Computed values

| formula | space group | theory | remark | result |
|---|---|---|---|---|
| tetragonal Hf-Zr-Ga compound Hf₂ZrGa | P4/mmm, no. 123 | r²SCAN | - | spectral width of the hyperbolic regime 0.00 eV; avg. Im ε_inter for λ from 800 to 2500 nm 50 |
| monoclinic copper chromium iridium oxide CuCrIrO₆ | Cc, no. 9 | r2SCAN+U | - | mean Cu Bader volume 9.4 Å³; mean Cr Bader volume 6.7 Å³; mean Ir Bader volume 10.8 Å³; mean O Bader volume 11.3 Å³ |
| triclinic MgFeP₂O₇ | P1̄, no. 2 | r2SCAN+U shifted to the HSE06 gap | - | threshold energy for direct absorption of 1 per micrometer 4.56 eV; computed E_onset − E_g 0.29 eV; threshold energy for direct absorption of 10 per micrometer 6.75 eV; coefficient of direct absorption for 589 nm light 0.00 per μm; ideal solar cell efficiency for a 0.5 μm thick absorber with direct absorption only 0.0 % |
| orthorhombic cesium copper protactinium selenide CsCuPaSe₃ | Cmcm, no. 63 | r2SCAN+rVV10 | - | Cu–Se nearest-neighbor distance 2.44 Å; Pa–Se nearest-neighbor distance 2.84 Å; Cs–Se nearest-neighbor distance 3.58 Å |
| trigonal CoCrO₄H₂ | P3̄m1, no. 164 | r2SCAN+U | - | per-atom electron population of the occupied Co(3d) states 7.2; centre of gravity of the occupied Co 3d states with respect to the top of the valence band -2.59 eV; per-atom electron population of the occupied Cr(3d) states 4.1; centre of gravity of the occupied Cr 3d states with respect to the top of the valence band -2.12 eV; per-atom electron population of the occupied O(2p) states 5.0; centre of gravity of the occupied O 2p states with respect to the top of the valence band -4.04 eV |
| cubic strontium palladium titanium oxide Sr₂PdTiO₆ | Fm3̄m, no. 225 | r²SCAN | - | mean Sr Bader volume 15.6 Å³; mean Pd Bader volume 10.2 Å³; mean Ti Bader volume 6.7 Å³; mean O Bader volume 12.0 Å³ |
| tetragonal lanthanum iridium zinc antimonide La₂Ir₃ZnSb₄ | P4̄m2, no. 115 | r²SCAN | - | per-atom electron population of the occupied Zn(3d) states 10; E_F-referenced center of mass of the occupied Zn 3d partial DOS -7.98 eV; per-atom electron population of the occupied Sb(5s) states 1.5; E_F-referenced center of mass of the occupied Sb 5s partial DOS -10.37 eV; per-atom electron population of the occupied Sb(5p) states 3.4; E_F-referenced center of mass of the occupied Sb 5p partial DOS -4.13 eV |
| rhombohedral rhodium telluride Rh₂Te₃ | R3̄c, no. 167 | r²SCAN | - | average volume per atom 23.2 Å^3/atom |
| Co2ZnGa | P4/mmm | r²SCAN | - | absorption cross section per particle volume (C_abs/V) for a small sphere immersed in water, 400 to 700 nm 17 μm²/μm³; absorption cross section per particle volume (C_abs/V) for a small sphere immersed in water, 700 to 1350 nm 5.2 μm²/μm³ |
| cubic Ni-In compound NiIn₂ | Fm3̄m, no. 225 | r²SCAN | metallic, and in good metals electrons carry most of the heat | electronic thermal conductivity from the Wiedemann–Franz law at 300 K 150 W m⁻¹ K⁻¹; B/G ratio 2.27; longitudinal wave velocity 4.23 km/s; shear sound velocity 2.23 km/s; Debye velocity 2.49 km/s; Debye temperature 276 K; κ_L,min 0.67 W m⁻¹ K⁻¹ |
| Hf5Ga6 | Cmmm | r²SCAN | - | maximum ρλ over the transport axes 31.4 ×10⁻¹⁶ Ω m² |
| Mn2N | P42/mnm | r²SCAN | - | reflectance at a wavelength of 450 nm 42 %; reflectance at a wavelength of 550 nm 46 %; reflectance at a wavelength of 633 nm 47 %; reflectance at a wavelength of 650 nm 48 % |
| monoclinic Ta-Pd-Pt compound Ta₂PdPt₆ | C2/m, no. 12 | r²SCAN | - | electronic density of states at the Fermi level N(E_F) 0.47 per eV per atom |
| cubic CmIr₂ | Fd3̄m, no. 227 | r²SCAN | - | Cm 6d orbital occupancy per atom 2.3; mean energy of the occupied curium 6d states measured from E_F -3.19 eV; Cm 5f orbital occupancy per atom 7.1; mean energy of the occupied curium 5f states measured from E_F -3.14 eV; per-atom electron population of the occupied Ir(5d) states 7.9; E_F-referenced center of mass of the occupied Ir 5d partial DOS -2.93 eV |
| orthorhombic Ta-W-Ir compound Ta₆W₅Ir | Immm, no. 71 | r²SCAN | - | 44 component of the elastic stiffness tensor in Voigt notation 103 GPa; 55 component of the elastic stiffness tensor in Voigt notation 132 GPa; 66 component of the elastic stiffness tensor in Voigt notation 103 GPa |
| rhombohedral zinc technetium fluoride ZnTcF₆ | R3̄, no. 148 | HSE06 | - | computed bandgap 4.19 eV |